DFT (PBEsol) run on CrNi2Al in Pm-3m (remark: not the ground state) finished: density of states within about 0.4 eV of the Fermi energy = 0.924 states/eV per atom, spin polarization near the Fermi level = 12.77 %, largest local spin magnetic moment μ_spin = 2.248 μ_B
rev-vdW-DF2 run on NbW3S5Te3 in P3m1 finished: density of states within about 0.4 eV of the Fermi energy = 0.310 states/eV per atom
TM run on MgCo2AsP in Cm finished: density of states within about 0.4 eV of the Fermi energy = 0.546 states/eV per atom
DFT (PBEsol) run on IrMn intermetallic in P4/mmm, +1.5% biaxial strain in the (001) plane finished: density of states within about 0.4 eV of the Fermi energy = 0.992 states/eV per atom, largest local spin magnetic moment μ_spin = 2.185 μ_B, local orbital moment on the most magnetic species = 0.067 μ_B, strain energy = 6.961 meV/atom, direction-averaged in-plane stress σip (positive for tension) = 5.558 GPa
r2SCAN meta-GGA run on CrMoPt2Ni12 intermetallic in Cmmm, +3% shear strain between [001] and [010] (remark: doubtful: the run may have ended in a false, metastable or unconverged electronic or spin state) finished: density of states within about 0.4 eV of the Fermi energy = 1.286 states/eV per atom, spin polarization near the Fermi level = -18.49 %, largest local spin magnetic moment μ_spin = 2.694 μ_B
DFT-LDA run on InBNSb in P3m1 finished: density of states within about 0.4 eV of the Fermi energy = 0.166 states/eV per atom
optPBE-vdW run on Ti9Mn3CN2 in P-3m1 finished: density of states within about 0.4 eV of the Fermi energy = 0.975 states/eV per atom, spin polarization near the Fermi level = -12.35 %, largest local spin magnetic moment μ_spin = 3.016 μ_B
r2SCAN meta-GGA run on FeCo4Ni8 in C2/m, at 4 GPa finished: density of states within about 0.4 eV of the Fermi energy = 0.872 states/eV per atom, spin polarization near the Fermi level = -67.93 %, largest local spin magnetic moment μ_spin = 2.999 μ_B